Calculated properties

1. NbSe2 in P63/mmc, Bi substituting for Se (site 2 of 2), 1 in 32: r2SCAN+D3(BJ)-ATM+SOC (remark: doubtful: the cells may differ in a second way, such as a distortion that only some of them made, so their differences needn't come from the stated change) electronic DOS in a window of about ±0.4 eV centered on the Fermi energy 0.588 states/eV per atom